r²SCAN gives MgPd3 [I4/mmm, no. 139] a mean Bader basin volume V_Bader of Mg of 5.4 Å3 and a mean Bader basin volume V_Bader of Pd of 18.5 Å3.
r²SCAN predicts that MgAg5Au4 [P-1, no. 2] has a mean Bader basin volume V_Bader of Mg of 5.8 Å3, a mean Bader basin volume V_Bader of Ag of 16.9 Å3 and a mean Bader basin volume V_Bader of Au of 20.8 Å3.
r²SCAN gives YCu2 [P6/mmm, no. 191] a mean Bader basin volume V_Bader of Y of 15.7 Å3 and a mean Bader basin volume V_Bader of Cu of 19.4 Å3.
r²SCAN predicts that Ba3Au2In7 [R-3m, no. 166] has a mean Bader basin volume V_Bader of Ba of 29.1 Å3, a mean Bader basin volume V_Bader of Au of 27.0 Å3 and a mean Bader basin volume V_Bader of In of 28.5 Å3.
r2SCAN+U predicts that Ce2Cl5F2 [Cmmm] has a mean Bader basin volume V_Bader of Ce of 17.7 Å3, a mean Bader basin volume V_Bader of Cl of 32.8 Å3 and a mean Bader basin volume V_Bader of F of 18.0 Å3.
r2SCAN+U gives MgCo4P12O36 [P1] a mean Bader basin volume V_Bader of Mg of 4.7 Å3, a mean Bader basin volume V_Bader of Co of 8.4 Å3, a mean Bader basin volume V_Bader of P of 2.8 Å3 and a mean Bader basin volume V_Bader of O of 15.0 Å3.
r2SCAN+rVV10 gives NH4La(C2O4)(SO4)·H2O [P21/c] a mean Bader basin volume V_Bader of N of 14.7 Å3, a mean Bader basin volume V_Bader of H of 2.4 Å3, a mean Bader basin volume V_Bader of La of 17.9 Å3, a mean Bader basin volume V_Bader of C of 4.5 Å3, a mean Bader basin volume V_Bader of S of 3.5 Å3 and a mean Bader basin volume V_Bader of O of 16.0 Å3.
r²SCAN predicts that Hf10Sn7 [P-31m, no. 162] has a mean Bader basin volume V_Bader of Hf of 17.5 Å3 and a mean Bader basin volume V_Bader of Sn of 28.1 Å3.